Formula  Space group  System  Functional  Remark  Result
KNbSe2  #194  -  PET-OMAD-S (machine-learned potential)  without LO-TO splitting  highest optical phonon frequency at Γ 300 1/cm
Li8SiGeO8  #38  -  PBE  -  ΔH_f -2.20 eV atom⁻¹
SrMgBr4  #166  -  PBE  -  calculated VBM–CBM gap 2.60 eV
Mo6Cu7  #166  +2% biaxial strain in the (0001) plane  MACE-MPA-0 (machine-learned potential)  -  strain energy 12.97 meV/atom; ⟨σ_∥⟩ (tension positive) 7.387 GPa
BaCuHfO4  #107  -  PBE  doubtful  near-Fermi-level density of states (DOS, window half-width ≈ 0.2 eV) 0.095 states/eV per atom
SnPt2Se6  #164  +3% biaxial strain in the (0001) plane  r2SCAN+D3(BJ)  -  strain perpendicular to the (0001) plane -5.031 %
Pd3NiSi8  #65  on the lattice of Co3NiSi8  r2SCAN  -  near-Fermi-level density of states (DOS, window half-width ≈ 0.4 eV) 0.246 states/eV per atom
Mg2ScGa3O8  #8  +1.5% biaxial strain in the (001) plane  r2SCAN  -  electron band mass 0.31 m0